DFT results

1. gaseous V(NMe2)3, name: tris(dimethylamido)vanadium: ωB97M-V//ωB97X-D3(BJ) GS spin multiplicity 3
2. gaseous As(vinyl)⁺, cation of: vinylarsenic: ωB97M-V//ωB97X-D3(BJ) GS spin multiplicity 2
3. gaseous V(SH)2⁻, anion of: bis(sulfanyl)vanadium: ωB97M-V//ωB97X-D3(BJ) GS spin multiplicity 5
4. gaseous RhH3⁻, anion of: rhodium trihydride: ωB97M-V//ωB97X-D3(BJ) GS spin multiplicity 2
5. gaseous MoMeCl2⁻, anion of: dichloro(methyl)molybdenum: ωB97M-V//ωB97X-D3(BJ) GS spin multiplicity 5
6. gaseous [RuCp(CO)2]2: ωB97M-V//PBE0-D3(BJ) multiplicity of the most stable spin state 1
7. gaseous InMeF⁻, anion of: fluoro(methyl)indium: ωB97M-V//ωB97X-D3(BJ) GS spin multiplicity 1
8. gaseous V(SiH3)Cl3⁻, anion of: trichloro(silyl)vanadium: ωB97M-V//ωB97X-D3(BJ) GS spin multiplicity 3
9. gaseous OSiMe3⁺, rearranged, cation of: trimethylsiloxyl radical: ωB97M-V//ωB97X-D3(BJ) GS spin multiplicity 1
10. gaseous Mo(CO)(NH3), name: ammine(carbonyl)molybdenum: ωB97M-V//ωB97X-D3(BJ) GS spin multiplicity 5
11. gaseous CHClI⁺, cation of: chloroiodomethyl radical: ωB97M-V//ωB97X-D3(BJ) GS spin multiplicity 1
12. gaseous Ru(CO)2(PF3)⁺, cation of: dicarbonyl(trifluorophosphine)ruthenium: ωB97M-V//ωB97X-D3(BJ) GS spin multiplicity 2
13. gaseous Ru(OAc)2⁻, anion of: bis(acetato)ruthenium: ωB97M-V//ωB97X-D3(BJ) GS spin multiplicity 2
14. gaseous BCl2(AsH3)⁻, anion of: (arsine)dichloroboron: ωB97M-V//ωB97X-D3(BJ) GS spin multiplicity 1
15. gaseous B(PH3)⁻, anion of: (phosphine)boron: ωB97M-V//ωB97X-D3(BJ) GS spin multiplicity 3
16. gaseous RuO2Cl2, name: dichlorodioxoruthenium: ωB97M-V//ωB97X-D3(BJ) GS spin multiplicity 1